First-principles data

1. amorphous mixed oxide of indium, gallium and zinc in the atomic proportions 5:1:3, In atom (neighbours O at 2.11, 2.12, 2.13, 2.14 and 2.21 Å; nearest metal In at 3.09 Å; 5.58 Å from the defect) at an O vacancy holding one H (charge 0; as H on metal; the missing O was bonded to 1 Ga and 2 Zn; nearest metals Zn at 1.6 Å, Zn at 2.0 Å, Ga at 2.3 Å, In at 3.1 Å and Ga at 3.4 Å): r2SCAN meta-GGA (remark: not checked against measurements; a learned potential made the glass; it may ionize in a larger cell; this method's Ga and In couplings were 30 to 70% too small in two measured radicals; the isotropic part lacks core polarization; this form is never the stable one in HSE06) isotropic ¹¹⁵In hyperfine coupling 327 MHz, principal ¹¹⁵In hyperfine value (smallest in size) 303 MHz, principal ¹¹⁵In hyperfine value (middle in size) 305 MHz, principal ¹¹⁵In hyperfine value (largest in size) 371 MHz
2. amorphous mixed oxide of indium, gallium and zinc in the atomic proportions 1:1:2, In atom (neighbours O at 2.07, 2.11, 2.12, 2.14 and 2.53 Å; nearest metal Ga at 3.05 Å; 4.14 Å from the defect) at an O vacancy with one H 2.1 Å away (charge 0; as H on metal; the missing O was bonded to 1 In, 1 Ga and 2 Zn; the metals nearest to the vacant site are Zn at 1.6 Å, Zn at 1.9 Å, In at 2.2 Å, Ga at 3.0 Å and Ga at 3.5 Å): HSE06 on r2SCAN geometries (remark: not checked against measurements; a learned potential made the glass; it may ionize in a larger cell; this method's Ga and In couplings were 30 to 70% too small in two measured radicals; the isotropic part lacks core polarization; this form is never the stable one in HSE06) isotropic ¹¹⁵In hyperfine coupling 82.0 MHz, principal ¹¹⁵In hyperfine value (smallest in size) 81.0 MHz, principal ¹¹⁵In hyperfine value (middle in size) 81.0 MHz, principal ¹¹⁵In hyperfine value (largest in size) 86.0 MHz
3. amorphous mixed oxide of indium, gallium and zinc in the atomic proportions 5:1:6, In atom (neighbours O at 2.04, 2.08, 2.12, 2.25 and 2.25 Å; nearest metal Zn at 3.03 Å; 4.82 Å from the defect) at an O vacancy holding one H (charge 0; as H on metal; the missing O was bonded to 2 In and 2 Zn; nearest metals In at 1.6 Å, In at 2.1 Å, Zn at 2.3 Å, Zn at 3.1 Å and Zn at 3.5 Å): r2SCAN meta-GGA (remark: not checked against measurements; a learned potential made the glass; it may ionize in a larger cell; this method's Ga and In couplings were 30 to 70% too small in two measured radicals; the isotropic part lacks core polarization; this form is never the stable one in HSE06) isotropic ¹¹⁵In hyperfine coupling 83.0 MHz, principal ¹¹⁵In hyperfine value (smallest in size) 81.1 MHz, principal ¹¹⁵In hyperfine value (middle in size) 81.1 MHz, principal ¹¹⁵In hyperfine value (largest in size) 86.9 MHz
4. amorphous InGaZnO4 of low density (5.53 g/cm³), In atom (neighbours O at 2.14, 2.15, 2.18, 2.25 and 2.31 Å; nearest metal Ga at 3.13 Å; 2.06 Å from the defect) at an O vacancy with one H 2.1 Å away (charge 0; as H on metal; the missing O was bonded to 2 In and 1 Zn; the metals nearest to the vacant site are In at 2.1 Å, In at 2.1 Å, Zn at 2.4 Å, Zn at 3.6 Å and Zn at 3.6 Å): r2SCAN meta-GGA (remark: not checked against measurements; a learned potential made the glass; the structure isn't a minimum in HSE06; it may ionize in a larger cell; this method's Ga and In couplings were 30 to 70% too small in two measured radicals; the isotropic part lacks core polarization; this form is never the stable one in HSE06) isotropic ¹¹⁵In hyperfine coupling 1416 MHz, principal ¹¹⁵In hyperfine value (smallest in size) 1381 MHz, principal ¹¹⁵In hyperfine value (middle in size) 1383 MHz, principal ¹¹⁵In hyperfine value (largest in size) 1484 MHz